## beta-Si3N4 (P6_3/m, No. 176), Fe-on-Si substitution, net spin 4 μB at charge 0 and 5 μB at charge -1
HISS + one-dimensional multiphonon theory with HSE06 coupling results
remark: the spin is unsure; may be a broken-symmetry spin state; from an extrapolated curve; near or past the s-wave limit, so it only shows fast capture; such values missed their lab check badly, and real capture can be far faster
hole capture cross-section σ_p at room temperature via direct multiphonon emission, defect charge q = -1 before capture: 7.1e-14 cm²

## monoclinic HfO2 (P2_1/c, No. 14), Pd-on-Hf substitution, net spin 0 μB at charge 0 and 1 μB at charge -1
DD-r²SCAN + one-dimensional multiphonon theory with HSE06 coupling results
remark: the host also self-traps holes; other routes probably dominate; depends on where the coupling is taken; such values missed their lab check badly, and real capture can be far faster
hole capture cross-section σ_p at room temperature via direct multiphonon emission, defect charge q = -1 before capture: 3.1e-21 cm²